Hf2FeAl3 (P63/mmc) / DFT-r2SCAN / net spin moment 0.00 μ_B/atom
Ni4Co3V9B18N18Cl32 (P3m1) / DFT-r2SCAN (remark: the magnetic order is undecided) / net spin moment 0.12 μ_B/atom